First-principles data

| Compound | Space group | System | Theory | Result | measured |
|---|---|---|---|---|---|
| La3Rh9SiB5 | P-62m | - | LDA | volume 14 Å³/atom | - |
| CoNiBe2 | P4/mmm | - | phonons alone in r²SCAN, at 300 K | electronic mean free path ℓ at T = 300 K calculated with r²SCAN 19.6 nm | - |
| MoAlSi (molybdenum aluminum silicide) | P3112 | - | PBEsol | formation enthalpy -0.5 eV atom⁻¹ | - |
| intermetallic PrCu2Al3 | P6/mmm | - | r²SCAN | formation enthalpy -0.5 eV atom⁻¹ | - |
| SiTe2 | R-3m | - | r²SCAN+D4 | mass per unit volume 5.50 g/cc; decomposition energy (negative if stable) 137 meV/atom; density of states at the Fermi level 0.52 per eV per atom | SiTe2 (phase not stated): density = 4.39 g/cm³ |
| intermetallic AuBe2 | Fd-3m | wavelength: 633, thickness: 10 | r²SCAN | color coordinate b* 3; CIELAB chroma 6; flat-surface solar absorptance 41 %; visible light transmission (VLT) at 10 nm film thickness 38 %; spectral width of the hyperbolic region 0.00 eV; difference in reflectivity between polarization directions at a wavelength of 633 nm 0 points | - |
| CaCo2O4 (calcium cobalt oxide) | Pnma | temperature: 300 | r²SCAN+rVV10 | phonon thermal conductivity κph in the direction where it is highest, from the Boltzmann equation with r2SCAN at 300 K 53.71 W/m-K; average lattice thermal conductivity κL at 300 K without isotope scattering (Boltzmann transport equation, r2SCAN) 32.73 W/m-K; Γ_4ph/Γ_total of heat-carrying phonons at 300 K (r2SCAN, BTE) 2.5 %; mean free path above which phonons carry half of the heat at 300 K (Boltzmann transport, r²SCAN) 63.8 nm; κL along a at 300 K (BTE, r2SCAN) 20.43 W/m-K; lattice thermal cond. κ_latt ∥ b (T = 300 K, r2SCAN, Boltzmann eq.) 53.71 W/m-K | - |
| intermetallic La3Cu3Bi4 | I-43d | temperature: 300, bands: hse06, carriers: holes, doping: 19 | r²SCAN's bands fitted to HSE06's (with spin-orbit coupling) | band gap used in the calculation (HSE06 with spin-orbit coupling) 0.26 eV | - |